polar orthorhombic (Pca21) ZrO2 with Ho on 12.5% of the cation sites and compensating vacancies on 3.12% of the O sites, stress-free, one quasi-random Zr28Ho4O62 cell, single domain, axis 1 the long one and 3 along the polarization as counted from fluorite; DFT-r2SCAN (remark: not checked against measurements; a more distorted form of the stress-free polar phase is lower); elastic stiffness coefficient c44 (Voigt notation): 70 GPa; elastic stiffness coefficient c55 (Voigt notation): 65 GPa; elastic stiffness coefficient c66 (Voigt notation): 97 GPa
Ge,Sn-codoped polar orthorhombic ZrO$_{2}$ (Pca2₁) with 3.12% Ge and 3.12% Sn on the cation sites, σ = 0, Zr$_{30}$GeSnO$_{64}$ SQS (one configuration), monodomain, direction 1 = longest axis, direction 3 = +P defined from the fluorite structure; DFT (LDA) (remark: not checked against measurements); elastic stiffness coefficient c44 (Voigt notation): 83 GPa; elastic stiffness coefficient c55 (Voigt notation): 82 GPa; elastic stiffness coefficient c66 (Voigt notation): 120 GPa
polar orthorhombic (Pca21) HfO2 with Y on 6.25% of the cation sites and Mo on 3.12% of the cation sites, stress-free, one quasi-random Hf29Y2MoO64 cell, single domain, axis 1 the long one and 3 along the polarization as counted from fluorite; DFT-HSE06 (remark: not checked against measurements); elastic stiffness coefficient c44 (Voigt notation): 93 GPa; elastic stiffness coefficient c55 (Voigt notation): 80 GPa; elastic stiffness coefficient c66 (Voigt notation): 123 GPa
Pca2₁ HfO$_{2}$ with 6.25% Lu on cation sites, compensated by vacancies on 1.56% of O sites, Hf$_{30}$Lu$_{2}$O$_{63}$ SQS (one configuration), (001) film, in-plane strain -2% biaxial, single domain, long axis labelled 1, polarization axis labelled 3 with its sense taken from the fluorite parent; DFT-r2SCAN (remark: not checked against measurements); elastic stiffness coefficient c44 (Voigt notation): 94 GPa; elastic stiffness coefficient c55 (Voigt notation): 95 GPa; elastic stiffness coefficient c66 (Voigt notation): 140 GPa
Hf$_{0.5}$Zr$_{0.5}$O$_{2}$ (polar orthorhombic, No. 29) doped with Sc on 3.12% of cation sites and F on 1.56% of anion sites, σ = 0, Zr$_{16}$Hf$_{15}$ScO$_{63}$F SQS (one configuration), monodomain, direction 1 = longest axis, direction 3 = +P defined from the fluorite structure; DFT-PBEsol (remark: not checked against measurements); elastic stiffness coefficient c44 (Voigt notation): 85 GPa; elastic stiffness coefficient c55 (Voigt notation): 87 GPa; elastic stiffness coefficient c66 (Voigt notation): 125 GPa
Al,W-codoped polar orthorhombic HfO$_{2}$ (Pca2₁) with 12.5% Al and 6.25% W on the cation sites, σ = 0, Hf$_{26}$Al$_{4}$W$_{2}$O$_{64}$ SQS (one configuration), monodomain, direction 1 = longest axis, direction 3 = +P defined from the fluorite structure; DFT (LDA) (remark: not checked against measurements); elastic stiffness coefficient c44 (Voigt notation): 80 GPa; elastic stiffness coefficient c55 (Voigt notation): 71 GPa; elastic stiffness coefficient c66 (Voigt notation): 117 GPa
polar orthorhombic (Pca21) Hf0.5Zr0.5O2 with Se on 6.25% of the anion sites, stress-free, one quasi-random Hf16Zr16O60Se4 cell, single domain, axis 1 the long one and 3 along the polarization as counted from fluorite; DFT-r2SCAN (remark: not checked against measurements); elastic stiffness coefficient c44 (Voigt notation): 43 GPa; elastic stiffness coefficient c55 (Voigt notation): 76 GPa; elastic stiffness coefficient c66 (Voigt notation): 98 GPa
Pca2₁ Hf$_{0.25}$Zr$_{0.75}$O$_{2}$ with 6.25% Gd on cation sites, compensated by vacancies on 1.56% of O sites, σ = 0, Zr$_{23}$Hf$_{7}$Gd$_{2}$O$_{63}$ SQS (one configuration), monodomain, direction 1 = longest axis, direction 3 = +P defined from the fluorite structure; DFT-HSE06 (remark: not checked against measurements); elastic stiffness coefficient c44 (Voigt notation): 85 GPa; elastic stiffness coefficient c55 (Voigt notation): 72 GPa; elastic stiffness coefficient c66 (Voigt notation): 109 GPa
Al,Mo-codoped polar orthorhombic HfO$_{2}$ (Pca2₁) with 6.25% Al and 3.12% Mo on the cation sites, σ = 0, Hf$_{29}$Al$_{2}$MoO$_{64}$ SQS (one configuration), monodomain, direction 1 = longest axis, direction 3 = +P defined from the fluorite structure; DFT (LDA) (remark: not checked against measurements); elastic stiffness coefficient c44 (Voigt notation): 89 GPa; elastic stiffness coefficient c55 (Voigt notation): 88 GPa; elastic stiffness coefficient c66 (Voigt notation): 127 GPa
La,W-codoped polar orthorhombic Hf$_{0.5}$Zr$_{0.5}$O$_{2}$ (Pca2₁) with 6.25% La and 3.12% W on the cation sites, σ = 0, Zr$_{15}$Hf$_{14}$La$_{2}$WO$_{64}$ SQS (one configuration), monodomain, direction 1 = longest axis, direction 3 = +P defined from the fluorite structure; r²SCAN+rVV10 (remark: not checked against measurements); elastic stiffness coefficient c44 (Voigt notation): 87 GPa; elastic stiffness coefficient c55 (Voigt notation): 81 GPa; elastic stiffness coefficient c66 (Voigt notation): 117 GPa
Pca2₁ Hf$_{0.5}$Zr$_{0.5}$O$_{2}$ with 12.5% Tm on cation sites, compensated by vacancies on 3.12% of O sites, σ = 0, Hf$_{14}$Zr$_{14}$Tm$_{4}$O$_{62}$ SQS (one configuration), monodomain, direction 1 = longest axis, direction 3 = +P defined from the fluorite structure; DFT (LDA) (remark: not checked against measurements); elastic stiffness coefficient c44 (Voigt notation): 68 GPa; elastic stiffness coefficient c55 (Voigt notation): 68 GPa; elastic stiffness coefficient c66 (Voigt notation): 97 GPa
Y,W-codoped polar orthorhombic Hf$_{0.5}$Zr$_{0.5}$O$_{2}$ (Pca2₁) with 6.25% Y and 3.12% W on the cation sites, σ = 0, Zr$_{15}$Hf$_{14}$Y$_{2}$WO$_{64}$ SQS (one configuration), monodomain, direction 1 = longest axis, direction 3 = +P defined from the fluorite structure; r²SCAN+rVV10 (remark: not checked against measurements); elastic stiffness coefficient c44 (Voigt notation): 90 GPa; elastic stiffness coefficient c55 (Voigt notation): 89 GPa; elastic stiffness coefficient c66 (Voigt notation): 127 GPa
polar Pca21 ZrO$_{2}$ containing 12.5 Al atoms per 100 cation sites and 3.12 compensating vacancies per 100 O sites (dopants successively filling adjacent cation sheets normal to [001]), stress-free Zr$_{28}$Al$_{4}$O$_{62}$ cell, monodomain, 1 = long axis, 3 = polarization direction with fluorite as the nonpolar reference; DFT-r2SCAN (remark: not checked against measurements; the polar phase is strongly distorted); elastic stiffness coefficient c44 (Voigt notation): 63 GPa; elastic stiffness coefficient c55 (Voigt notation): 23 GPa; elastic stiffness coefficient c66 (Voigt notation): 84 GPa
Ba,Nb-codoped polar orthorhombic ZrO$_{2}$ (Pca2₁) with 6.25% Ba and 12.5% Nb on the cation sites, σ = 0, Zr$_{26}$Nb$_{4}$Ba$_{2}$O$_{64}$ SQS (one configuration), monodomain, direction 1 = longest axis, direction 3 = +P defined from the fluorite structure; DFT (LDA) (remark: not checked against measurements); elastic stiffness coefficient c44 (Voigt notation): 81 GPa; elastic stiffness coefficient c55 (Voigt notation): 82 GPa; elastic stiffness coefficient c66 (Voigt notation): 108 GPa
Sc,P-codoped polar orthorhombic HfO$_{2}$ (Pca2₁) with 6.25% Sc and 6.25% P on the cation sites, σ = 0, Hf$_{28}$Sc$_{2}$P$_{2}$O$_{64}$ SQS (one configuration), monodomain, direction 1 = longest axis, direction 3 = +P defined from the fluorite structure; DFT-PBEsol (remark: not checked against measurements); elastic stiffness coefficient c44 (Voigt notation): 70 GPa; elastic stiffness coefficient c55 (Voigt notation): 49 GPa; elastic stiffness coefficient c66 (Voigt notation): 85 GPa
Ge,Ce-codoped polar orthorhombic Hf$_{0.5}$Zr$_{0.5}$O$_{2}$ (Pca2₁) with 6.25% Ge and 6.25% Ce on the cation sites, σ = 0, Hf$_{14}$Zr$_{14}$Ge$_{2}$Ce$_{2}$O$_{64}$ SQS (one configuration), monodomain, direction 1 = longest axis, direction 3 = +P defined from the fluorite structure; DFT-r2SCAN (remark: not checked against measurements); elastic stiffness coefficient c44 (Voigt notation): 73 GPa; elastic stiffness coefficient c55 (Voigt notation): 50 GPa; elastic stiffness coefficient c66 (Voigt notation): 90 GPa